Calculated properties

GGA-PBEsol predicts that the band of the antisymmetric C-H stretch of CH2 bonded to C and N (mixed with the C-H stretch of CH3 bonded to N; 2 modes per cell) at the reacting site after the step N-Hf(NH2)(NEtMe)2* + NH3 → N-Hf(NH2)2(NEtMe)* + HNEtMe (earlier: Hf(NEtMe)4 binds at N-H and loses NEtMe as HNEtMe, then NH3 replaces the grafted group's NEtMe with NH2, releasing HNEtMe) on (0001) surface of β-Si$_{3}$N$_{4}$ bearing 6.0 NH$_{2}$ and 6.0 NH per square nanometer (1.5 nm² per periodic cell) (remark: not checked against measurements; the product may have lower forms) has an out-of-plane IR intensity per cell of 25 km/mol. HSE06 ΔSCF on r²SCAN geometries gives a Zn atom (neighbours O at 1.95, 2.08, 2.10 and 2.17 Å; H at 1.70 Å; nearest metal Ga at 2.82 Å; 1.7 Å from the defect) at an O vacancy with one H 2.9 Å away (charge -1; as H on metal; the missing O was bonded to 2 In, 1 Ga and 1 Zn; the metals nearest to the vacant site are In at 1.4 Å, Ga at 1.7 Å, In at 2.5 Å, Zn at 2.5 Å and In at 3.6 Å) in a-InGaZnO (In:Ga:Zn = 3:1:1) (remark: not checked against measurements; a learned potential made the glass; metals trap two of the electrons, and in HSE06 such forms are almost never as stable as charge +1; without the cell's charged background, about 0.2 eV higher per unit of positive charge) a Zn 2p BE shift vs. mean Zn BE of the defect-free film of -0.03 eV. PBEsol on r²SCAN geometries predicts that Sb impurity in Ni$_{2}$Al$_{3}$ in P$\bar{3}$m1, trigonal (element-rich limits at μ$_{i}$ = μ$_{i}$(pure element) or where a vacancy formation energy reaches zero, other compounds neglected) (remark: the same calculation in r2SCAN missed its lab check; this route is in doubt) has an equilibrium activation energy Q for diffusion via Al vacancies in the Ni-rich limit, measured from its lowest-energy site of 2.58 eV and an equilibrium activation energy for diffusion by the Al vacancy mechanism, relative to its most stable site (Al-rich limit) of 3.62 eV. r²SCAN+rVV10 gives HfO$_{2}$:La (Pca2₁, 12.5% cation-site substitution, 3.12% of O sites vacant for charge balance) (ε$_{xx}$ = ε$_{yy}$ = +2% referred to the polar phase's (111) plane, this phase's own lowest-energy orientation, one SQS realization, Hf$_{28}$La$_{4}$O$_{62}$) (remark: not checked against measurements; the best-oriented polar phase is strongly distorted) an energy relative to the monoclinic film of -9.3 meV per formula unit. HSE06 predicts that a normal Si-O bond in the near-interface region of SiO$_{2}$ on the polar faces of 4H-SiC (interface model 3) (0.2 Å into the amorphous SiO2 from interface 1, the Si face, (0001), of 4H-SiC against SiO2, total charge 0, reaction: Si-O + H2 → Si-H + H-O) (remark: one path at one site in one model; not checked against measurements) has a forward activation energy of 2.02 eV, a reverse reaction barrier of 1.92 eV and an energy change of the reaction (products minus reactants) of 0.11 eV. rev-vdW-DF2//r²SCAN+rVV10 predicts that initially bare CoSi2(111), ending in a Si-Co-Si trilayer, after adsorbing 12.8 Br per nm² (1.10 nm² cell) (remark: a rebuilt layer, which a real surface needn't reach) has a work function of 5.08 eV and a shift in work function (ΔΦ) caused by the surface modification of -0.22 eV. r²SCAN+rVV10 gives an O atom (in C9H24N3O3Zr; bonded to 2 O) of the adsorbed product of the step O-Zr(NEtMe)3* + O3 → O-Zr(NEtMe)2(NMeCHMe-OOOH)* (earlier: Zr(NEtMe)4 binds at O-H and loses NEtMe as HNEtMe) on α-cristobalite SiO2(101) with 4.9 single silanols per nm² (coverage 0.61 per nm²) (remark: the product may have lower forms) a bond distance R(O–O) of 1.43 Å and a z − z(top heavy atom of the adsorbate-free surface) of 2.8 Å. RPBE on PBEsol geometries gives Ru_Mo at a ⟨100⟩-type edge dislocation in Mo in Im$\bar{3}$m, cubic (b = ⟨100⟩, line direction ⟨011⟩, slip plane (011), defect spacing of 8.9 Å along the line) (remark: the same calculation in r2SCAN missed its lab check in other metals) a dislocation binding energy E$_{b}$ (E$_{b}$ > 0 means attraction) of 1.13 eV. r²SCAN+rVV10 gives a Pca2_1 Hf$_{0.5}$Zr$_{0.5}$O$_{2}$ (100) slab in vacuum (6 cation layers) (P ∥ c, alt. Hf/Zr planes, O swapped for 2 Cl on both sides, 1× per side per 26 Å²) (remark: not checked against measurements; the k-mesh can miss a band edge) a χ (bulk CBM, P⁺ surface) of 3.81 eV and an electron affinity of the P− face measured from the bulk E$_{C}$ of 4.36 eV. r²SCAN predicts that a Ge dangling bond (backed by two Si and one Ge) with B in place of the Ge near the interface of SiO2 on relaxed Si0.5Ge0.5(001) (located in Si$_{0.5}$Ge$_{0.5}$, interface 1 at a distance of 0.9 Å) (remark: one site in one model; not checked against measurements) has a passivation reaction energy (negative if exothermic) exchanging atoms with α-rhombohedral B and Ge (Fermi level at mid-gap of Si0.5Ge0.5) of 0.94 eV. r²SCAN gives a Zn atom (bonded to 4 O; 3.25 Å from the defect) at interstitial H (charge -1; as a hydroxyl; nearest metals Ga at 2.3 Å, Ga at 2.4 Å, In at 2.8 Å, In at 2.8 Å and Zn at 2.9 Å) in a-InGaZnO (In:Ga:Zn = 1:1:2) (remark: not checked against measurements; a learned potential made the glass; it may ionize in a larger cell; metals trap two of the electrons, and in HSE06 such forms are almost never as stable as charge +1; includes a lasting rearrangement of the glass; without the cell's charged background, about 0.2 eV higher per unit of positive charge; with the core hole its sign may differ) a Zn 1s BE shift (initial state only) vs. mean Zn BE of the defect-free film of 0.31 eV and an initial-state Zn 1s core-level binding energy shift relative to the same atom in the defect-free structure of -0.18 eV. ωB97M-V/C-PCM//B3LYP-D4 with no outer waters predicts that the complex formation equilibrium [Fe(H$_{2}$O)$_{6}$]³⁺ + C$_{4}$H$_{13}$N$_{3}$ ⇄ [Fe(C$_{4}$H$_{14}$N$_{3}$)(OH)(H$_{2}$O)$_{3}$]³⁺ + 2 H$_{2}$O in aqueous medium (ligand, in any protonation state: diethylenetriamine) (remark: the same calculation in ωB97M-V/SMD missed its lab check) has a log10 of the stability constant at 25 °C of 34.3. B3LYP-D4/C-PCM gives the third transition state in the aqueous cleavage of the Si-Ge bond of SiH2(OH)-GeH3 (a cluster model of SiGe) by HF2⁻ with NH4⁺ (3 further explicit waters, etchant at 1 mol/L, its parts already together, associative path; at this point: 3 H transfers) a Si–Ge(leaving group) distance of 4.184 Å and a magnitude of the unstable-mode frequency of 1266 cm^-1. RPBE on r²SCAN geometries predicts that Pd on B's site in ZrB2 in P6/mmm (remark: not checked against measurements; may not be converged with the cell's size) has a heat of solution of palladium (references: bulk Pd and bulk B) of 3.90 eV. r²SCAN+rVV10 gives the reaction H2(g) + CH3* → H* + CH4(g) (exchange with a surface group; the molecule's H atom bonds to the surface group's C atom, and the rest of the molecule stays on the surface) at a surface Ga atom on otherwise clean GaAs(111)A with the 2×2 reconstruction (H on an adjacent As, 1.66 nm² surface cell) a change in activation energy on including ZPE, with the adsorbed state as the initial state of 0.01 eV, a ΔZPE of the transition state relative to the separated reactants of 0.06 eV, a ΔE$_{ZPE}$ of adsorption, prior to reaction of 0.05 eV and a ΔE$_{ZPE}$ of the overall reaction, from separated reactants to separated products of 0.16 eV. rev-vdW-DF2 gives an ordered monolayer of the thiol C7H8S (R-SH → RS* + ½ H2, R = benzyl) on bare Ta(110) surface (Γ = 3.72 molecules nm⁻², 2/cell) (remark: not checked against measurements; a ring has leant over, and binds through its carbons) an average reaction energy per adsorbate (uncoated surface and gas as reference, negative = favourable) of -3.51 eV and an energy change per unit area on reaction of the gas with the uncoated surface (negative if energy is released) of -13.1 eV/nm². HSE06 on r²SCAN geometries predicts that an O atom (bonded to 2 Ga and 1 Zn at 1.88 to 2.02 Å) in amorphous Ga-Zn oxide (Ga:Zn = 5:1) (defect-free, quenched sample 3) (remark: such values missed their lab check; a learned potential made the glass) has a ¹⁷O quadrupole coupling C_Q (eQV_zz/h) of 6.32 MHz. r²SCAN predicts that diffusion of the pair of substitutional C and a vacancy on N sites along the Σ13 (510)[001] symmetric tilt grain boundary in rock-salt TiN (remark: not checked against measurements) has a segregation energy of the defect from the TiN lattice interior (negative = trapped at the boundary) of -0.20 eV. TASK on r²SCAN+rVV10 geometries predicts that (001)-oriented polar orthorhombic Hf$_{0.5}$Zr$_{0.5}$O$_{2}$ (space group Pca2_1) between short-circuited tantalum-terminated TaN(111) electrodes (8 cation planes thick, ordered alloy, rock-salt TaN strained to fit the film, abrupt single-domain model, polarization counted from cubic fluorite, with 1/2 O removed and 1/2 F added for each outermost cation at its top interface, polarized away from the top interface) (remark: the same calculation in HSE06 missed its lab check) has a conduction-band offset from the electrode Fermi level (P away from the interface) of 1.46 eV, an electron injection barrier at the electrode to which the polarization points of 2.09 eV, a hole SBH at the interface on the tail side of the polarization vector of 3.89 eV and a Schottky barrier for holes Φ$_{Bp}$ (P toward the contact) of 3.27 eV. DD-PBE0 on HSE06 geometries predicts that Co on Ti's site in anatase TiO2 in I41/amd (charge 0, spin 1/2, about C2v symmetry, nucleus: Ti with 6 O at 1.92 to 2.00 Å, 3.03 Å from the atom with the most spin, mean of 2 alike) (remark: hardly checked against measurements for such a metal; a lower, rearranged state exists) has an isotropic hyperfine parameter a for ⁴⁷Ti of -2.87 MHz and an axial component of the ⁴⁷Ti hyperfine tensor, (A∥ − a$_{iso}$)/2 of -0.34 MHz. LDA on r²SCAN+rVV10 geometries predicts that the W(110)/w-Al$_{0.75}$Y$_{0.25}$N(0001)/W(110) capacitor in short circuit (thickness 8 cation planes, ordered alloy, minority cation in zigzag chains, electrode bcc W strained to match the film, single polar domain) (remark: not checked against measurements; the electrode is strained by up to 5.4%; an interface reacted) has an internal electric field along the film normal (positive along the polarization) of 4.2 MV/cm. PBEsol on HSE06 geometries predicts that interstitial O (charge 0; 0.3 Å into the amorphous Al2O3 from the interface; nearest its centre are O at 0.0 Å, O at 1.5 Å and Al at 1.8 Å) in a stack of a-Al$_{2}$O$_{3}$/a-InGaZn$_{4}$O$_{7}$ stack (remark: atoms' shifts narrowly missed their lab check; one small model of the interface) has a defect-induced initial-state O 1s CLS of a single atom at 1.5 Å from the centre of the defect of 1.99 eV, a defect-induced initial-state Al 2p CLS of a single atom at 1.8 Å from the centre of the defect of -0.07 eV, a defect-induced initial-state O 1s CLS of a single atom at 2.7 Å from the centre of the defect of -0.01 eV, a defect-induced initial-state In 3d CLS of a single atom at 2.7 Å from the centre of the defect of -0.07 eV, a defect-induced initial-state O 1s CLS of a single atom at 2.8 Å from the centre of the defect of 0.12 eV and a defect-induced initial-state Zn 2p CLS of a single atom at 2.8 Å from the centre of the defect of 0.01 eV. r²SCAN + T-matrix and Boltzmann transport predicts that substitutional Nb on the Si site in 4H-SiC (4H, Si(k) site, q = -1, 2 unpaired electrons, phonon scattering by free carriers neglected, 1e20 defects/cm³, T = 300 K, relaxation-time approximation) (remark: this method missed its lab check on dopants that give free carriers; the defect's scattering is probably a little low; leaves out scattering by the defect's spin or reorientation; rough, as its electronic state depends on the k-points) has a cut-off frequency below which phonon modes account for 50% of the lattice heat conduction of 2.5 THz and a cutoff phonon mean free path for 50% accumulation of κ$_{lat}$ of 1300 nm. r²SCAN predicts that TaAl3 in I4/mmm (D022 structure, under a constant hydrostatic pressure of 4 GPa, in shear on (001) along [010], other stresses relaxed, stress and strain counted from the hydrostatic state) (remark: past the first instability in r2SCAN) has a minimum eigenvalue of the acoustic tensor at 24.5% shear strain of 11.4 GPa.